When ordered Zr0.5Ti0.5Si2 (No. 22) is calculated with PW91, the density of states within about 0.4 eV of the Fermi energy is 0.347 states/eV per atom.

When a Sn dopant on an As site in antifluorite Rh2As (on 1 of 8 sublattice sites) is calculated with PBEsol, the density of states within about 0.4 eV of the Fermi energy is 0.449 states/eV per atom.